Calculated properties

Within r²SCAN, Ni2Mo3O8 (P63mc) (remark: doubtful: this method may have relaxed the cell to another structure than the given one) is found to have a cell volume per atom of 11 Å3/atom. tetragonal Mn-Fe-Pt-Ni compound Mn2Fe3Pt2Ni3 (P4/mmm, tetragonal) was studied in PET-OMat-S (machine-learned potential) (remark: not the ground state), where its cell volume per atom equals 13 Å3/atom.